Simulation summary

Q: What does HSE06 on r2SCAN geometries give for an O atom (bonded to 1 In, 1 Ga and 2 Zn at 1.90 to 2.19 Å) in a-InGaZnO4 obtained at a quenching rate of 270 K ps⁻¹ (undefected host, quenched structure no. 1) (remark: such values missed their lab check; a learned potential made the glass)?
A: The electric quadrupole coupling constant C_Q of the O-17 nucleus is 2.70 MHz.